DFT results

| Compound | Method | Remark | log₁₀ of the forward rate constant k_f (s⁻¹) at 200 °C | log₁₀ of the forward rate constant k_f (s⁻¹) at 300 °C | log₁₀ of the forward rate constant k_f (s⁻¹) at 400 °C | Base-10 logarithm of the per-site reverse rate constant in s⁻¹ at 300 °C and unit coverages |
|---|---|---|---|---|---|---|
| formation of Mo(OH)* and NH* from Mo(NH)(OH)* on the Mo/N-terminated (001) facet of β-phase Mo2N | harmonic transition-state theory on rev-vdW-DF2 | this method missed its lab check on barriers | -0.8 | 1.8 | 3.7 | 6.6 |